First-principles data

[DD-PBE0 on HSE06 geometries] h-BN (P6₃/mmc), Si(B)–Mg(B) complex, at the measured lattice, charge +1, spin 1/2, about C1 symmetry, nucleus: N with 1 B at 1.39 Å, 1 Si at 1.63 Å and 1 Mg at 1.97 Å, 2.6 Å from the atom with the most spin: isotropic part of the nitrogen-14 hyperfine tensor = 25.3 MHz, nitrogen-14 anisotropic hyperfine parameter (A∥ − a)/2 = 5.66 MHz, quadrupolar coupling constant C_Q for nitrogen-14 = -1.29 MHz, site spin magnetisation (Voronoi-cell integration) = 0.107 electrons